Calculations on the aqueous cleavage of the Mo-O bond of MoO2(OH)-OMoO2OH (a cluster model of MoO3) by HF (2 further explicit waters, etchant at 1 mol/L, a path on which the metal first binds the new group) with ωB97M-V/C-PCM//B3LYP-D4 (remark: this method missed its lab check; includes the metal's uptake of water; the metal may hold too few waters; forms with a further bridge, which can be much lower, were left out) yield a Gibbs free energy of association of the separated reactants into the reactant complex at 25 °C of -12.9 kJ/mol, a ΔG‡(TS1) vs. separated reactants (Mo–F formation + H transfer, 25 °C) of 12.1 kJ/mol, a G_rel of the intermediate after coordination of a new non-water ligand to the metal and before bond cleavage (25 °C, reference: separated reactants) of -28.6 kJ/mol, a ΔG(separated reactants → TS2) for Mo–O bond cleavage with transfer of hydrogen at 25 °C of 5.2 kJ/mol and a ΔG of the product complex vs. separated reactants (25 °C) of -10.0 kJ/mol.
Calculations on gaseous InMe2(iPr) (name: isopropyldimethylindium) with binary-encounter-Bethe (BEB) theory on Hartree-Fock orbitals with an ωB97M-V threshold (remark: this method missed its lab check) yield a peak electron-impact TICS of 18.6 Å².
With r2SCAN on r2SCAN+rVV10 geometries, we obtain for a Ru atom (in O2Ru; bonded to 2 O, and to 2 Si of the surface) of reacted RuO4 (split into O2Ru (on Si) and 2 × O (on Si)) on Si(100)-(2×1):F with F–Si–Si–F dimers (coverage = 0.85/nm2) (remark: other products may be lower; less sure, as electrons probably drifted into a level that the hole pulls down) a Ru Bader charge (core-hole state, incl. hole charge) of 0.18 e and a gain in QTAIM electron population of the adsorbate due to the core hole (exaggerates the charge transfer) of 0.97.
Calculations on the elementary step H2* → 2H* on Mo(110) with a F precoverage of 10.7 × 10¹⁴ atoms/cm² (supercell area of 1.12 nm²) with r2SCAN+rVV10//rev-vdW-DF2 (remark: the same calculation in rev-vdW-DF2 missed its lab check on clean surfaces' barriers; the layer has a lower arrangement that the search missed; any barrier to entering the layer is left out) yield a transition-state energy relative to the gas-phase reactant of -0.17 eV.
Calculations on the recoil ejection of H from the surface of α-cristobalite SiO2(101) (4.9 F/nm²) with 4.9 HF/nm² added (kick along the outward normal to the H atom and not to its ligands, which has 1 H-F bond to the surface or its ligands and lies 1.16 Å below the highest atom, 1.63 nm² cell at 0 K) with PBEsol on r2SCAN geometries (remark: not checked against measurements) yield a frozen-geometry removal energy E_rem of neutral H of 6.56 eV.
Calculations on a C atom (in C2H6N; bonded to 3 H and N; one of 2 alike) of reacted SiH(NMe2)3 (split into C4H13N2Si (on Hf and O) and C2H6N (on Hf)) on clean monoclinic HfO2(001) slab (coverage = 0.95/nm2) with r2SCAN ΔSCF on r2SCAN+rVV10 geometries (remark: its lab check passed, but had no case like this; the surface is metastable, as it has a lower form; other products may be lower) yield a BE(C 1s) relative to E_vac of the surface prior to adsorption (single-line experimental calibration) of 290.63 eV.
With ωB97M-V//r2SCAN+rVV10, we obtain for iPrOH adsorbed on hydroxylated wurtzite ZnO(0001), with 5.6 bridging OH per nm² (coverage 0.92 per nm², reacted: split into C3H7O (on Zn) and H (on O), 1 O-H bond opened) (remark: not checked against measurements; the slab has an unscreened polarization field; other products may be lower) a reaction energy for chemisorption from the gas, with reaction at the surface (negative = exothermic) of -1.36 eV.
With LAK on r2SCAN geometries, we obtain for an O atom (bonded to 1 In and 2 Ga; 3.04 Å from the defect) at an O vacancy (charge 0; the missing O was bonded to 2 In and 2 Ga; nearest metals In at 1.8 Å, Ga at 2.1 Å, Ga at 2.1 Å, In at 2.6 Å and Ga at 3.3 Å) in amorphous oxide of In and Ga in the atomic ratio 1:2 (remark: such values missed their lab check; a learned potential made the glass) a ¹⁷O quadrupole coupling C_Q (eQV_zz/h) of 4.99 MHz.
With RPBE, we obtain for the Ta monomer at an A step (square microfacet) on Ti(0001) (remark: the same calculation in r2SCAN+rVV10 missed its lab check on barriers; the adatom is metastable, as it's lower once it enters or rearranges the surface; it may sink or react before it hops) an upper-terrace surface diffusion activation energy, hop mechanism of 0.028 eV and an activation energy for adatom hopping along the foot of the step of 0.516 eV.
With binary-encounter-Bethe (BEB) theory on G0W0 levels//ωB97X-D3(BJ), we obtain for gaseous LaCl3 (name: lanthanum trichloride) (remark: not checked against measurements) an electron-impact TICS at 12 eV of 0.282 Å², an electron-impact TICS at 15 eV of 3.09 Å², an electron-impact TICS at 20 eV of 7.04 Å², an electron-impact TICS at 30 eV of 11.8 Å², an electron-impact TICS at 50 eV of 15.5 Å² and an electron-impact TICS at 70 eV of 15.9 Å².
With optB86b-vdW on r2SCAN geometries, we obtain for Sb migration by the vacancy mechanism in Ti2AlC [P63/mmc] (on Al's site, paired with a vacancy of Al) (remark: the same calculation in r2SCAN missed its lab check) an activation energy of diffusion at a fixed vacancy concentration of 0.63 eV.
With DFT-r2SCAN, we obtain for an O atom (bonded to 1 In and 2 Ga; 2.87 Å from the defect) at an O vacancy holding two H (charge 0; as two H on metals; the missing O was bonded to 1 In and 2 Ga; nearest metals Ga at 1.9 Å, Ga at 2.0 Å, In at 2.5 Å, In at 3.1 Å and In at 3.3 Å) in amorphous oxide of In and Ga in the atomic ratio 2:1 (remark: such values missed their lab check; a learned potential made the glass) a ¹⁷O quadrupole coupling C_Q (eQV_zz/h) of 5.47 MHz and a ηQ of 0.42.
With r2SCAN+rVV10 on rev-vdW-DF2 geometries, we obtain for an ordered monolayer of the carboxylic acid C12H25NO2 (R-COOH → RCOO* + ½ H2, R = 11-aminoundecyl) on clean nickel (111) surface (remark: not checked against measurements; a small difference, which magnifies errors) a reaction energy per additional molecule as coverage goes from 3.85 to 4.81 nm⁻² (negative if favourable) of -2.2 eV and a reaction energy per additional molecule as coverage goes from 4.81 to 5.50 nm⁻² (negative if favourable) of -2.0 eV.
With r2SCAN ΔSCF, we obtain for a Ga atom (with a share of the trapped electrons; neighbours O at 1.85, 1.89 and 1.92 Å; nearest metal Ga at 2.49 Å; 1.52 Å from the defect) at an O vacancy (charge 0; the missing O was bonded to 3 Ga; nearest metals Ga at 1.5 Å, Ga at 1.5 Å, Ga at 2.0 Å, Ga at 3.2 Å and Zn at 3.3 Å) in amorphous Ga-Zn oxide (Ga:Zn = 5:1) (remark: not checked against measurements; a learned potential made the glass) a Ga 2p binding energy relative to the average for gallium in the defect-free film of -0.72 eV.
With RPBE//r2SCAN+rVV10, we obtain for the reaction AsH3(g) → AsH2* + H* (dissociative adsorption; AsH2 goes to the In atom and H to the As atom) at two bonded surface atoms (bare In and bare As) on InAs(110) clean surface (1.57 nm² supercell) (remark: not checked against measurements) a ΔE_ads before reaction (negative if bound) of -0.03 eV and an energy of the product relative to the separated reactants of -0.14 eV.
With transition-state theory with Eckart tunneling on PBE0-D3(BJ)//ωB97X-D3(BJ), we obtain for the gas-phase reaction MoO2(acac)2 + SiH(NH2)3 → MoH(O)(OSi(NH2)3)(acac)2 (second reactant: a molecular model of a hydride on nitride; surface modeled: silicon nitride; acac: acetylacetonate) (remark: not checked against measurements) a log10 k at 100 °C (high-pressure limit, k in cm³ molecule⁻¹ s⁻¹) of -27.9, a log10 k at 200 °C (high-pressure limit, k in cm³ molecule⁻¹ s⁻¹) of -25.6, a log10 k at 300 °C (high-pressure limit, k in cm³ molecule⁻¹ s⁻¹) of -24.0 and a log10 k at 400 °C (high-pressure limit, k in cm³ molecule⁻¹ s⁻¹) of -22.9.